PBEsol, Reuss's bound at 300 K run on Rb2NiBr6 (Fm-3m) finished: PBEsol-calculated K_Reuss at room temperature = 10.3 GPa